Calculated properties

K6NaAuSe3 (P6_3mc) was studied in a learned potential, Reuss's bound at 300 K, on a structure that the potential relaxed and DFT didn't, where its MLFF Reuss bound on the bulk modulus at room temperature equals 13.5 GPa.
Ti2Ir2ZnSn2 (P-4m2) was studied in r2SCAN with independent particles and HSE06's gap, where its photovoltaic efficiency limit for an absorber thickness of 30 nm equals 4.9 %.
Within DFT (r2SCAN), a (111)-oriented surface of SrH2 (Fm-3m) is found to have a surface energy of 0.35 J m-2.
forsterite (Mg2SiO4) (Pnma) was studied in DFT (r2SCAN), where its magnetic moment equals 0.00 μ_B/atom.
CaPbF4 (Fd-3m) was studied in hybrid DFT (HSE06) (remark: without LO-TO splitting), where its ω_max(Γ) equals 357 1/cm.
Sn2P2S6 (R-3) was studied in r2SCAN+rVV10, where its calculated energy gap equals 1.66 eV.
Measurements on LiGaO2 (orthorhombic, Pna21) find a band gap of 5.6 eV. Measurements on LiGaO2 (phase not stated) find a density of 4187 kg/m³ (single crystal, orthorhombic 2mm). Within hybrid DFT (HSE06), alpha-LiGaO2 (R-3m) is found to have a calculated direct band gap of 6.15 eV, a ρ of 5.13 g cm⁻³ and an energy above the lowest-energy combination of other phases of 62 meV/atom.
Within DFT (r2SCAN), Y2Be3Si9O24 (P6/m) is found to have a static ε_r of 5.5.
RbZn(SO4)Cl (P21/c) was studied in hybrid DFT (HSE06), where its calculated direct band gap equals 6.59 eV.
Within hybrid DFT (HSE06), SnIF (Pnma) is found to have a calculated energy gap of 3.19 eV.
Cu3Tl2In2Ga8 (I4/mmm) was studied in linear response in r2SCAN, where its e-ph coupling parameter λ from the r²SCAN meta-GGA equals 0.88.
Within r2SCAN+rVV10 with independent particles and HSE06's gap, KCaTaS4 (Pnma) is found to have a high-frequency dielectric constant ε_∞ in the independent-particle approximation of 4.19, a ν_d of 13.7, a polarization anisotropy of the absorption onset of 0.12 eV and an optical absorption coefficient α at 589 nm of 0.00 per μm.
Within an optimally tuned hybrid (PBE-based), SrGa4O7 (C2/c) is found to have a tuned short-range Fock exchange fraction α of 28.0 % and a spread Ω of the Wannier function used in the optimal tuning of 1.02 Å².
Within DFT (r2SCAN), RbVMoO6 (P1) is found to have a static ε_r of 28.1.
Within DFT (r2SCAN), KBaTaO4 (I4mm) is found to have a magnetic moment of 0.00 μ_B/atom.
Within DFT (r2SCAN), LiDyTi2O6 (Pmc21) is found to have a max. k_t² of 22.6 %, a piezoelectric charge coefficient d_33 along the direction of its maximum of 23.4 pC/N, an e_33,max of 3.55 C m⁻², a largest thin-film transverse piezoelectric coefficient e31,f of 1.95 C m⁻², a highest longitudinal piezoelectric g constant of 78.8 mV m/N and a maximum piezoelectric energy-harvesting FOM (e31,f)²/(ε_0ε_r) of 13.4 GPa.